When tetragonal ordered CdSe0.8Te0.2(100) (#82) (19.5 Å film) is calculated with r2SCAN+D3(BJ), the ionization potential is 5.74 eV.

We ran r2SCAN meta-GGA on the (001) surface of Lu2TiO5 (Cmcm) (10.3 Å film) and found that its ionization potential is 4.63 eV.

When the (110) surface of Cs2RbFeF6 (Fm-3m) (13.0 Å film) is calculated with DFT (PBEsol), the ionization potential is 5.05 eV.

When hexagonal SrCuP(11-20) (#187) (10.1 Å film) is calculated with HISS+SOC (remark: doubtful: this k-mesh is coarse for a metal), the ionization potential is 3.55 eV.